Simulation summary

## missing oxygen atom near the interface of o-Hf0.5Zr0.5O2(100) on a-SiO2, 0.6 Å from interface 1 in a-SiO2, coordinated by 1 Hf and 1 Si
TASK results
remark: one site in one model; one charge is only metastable; includes a wider rearrangement of the stack; not converged with the cell's size; the same calculation in HSE06 missed its lab check
ε(+2/+1) above the valence band of orthorhombic-phase Hf0.5Zr0.5O2: 5.52 eV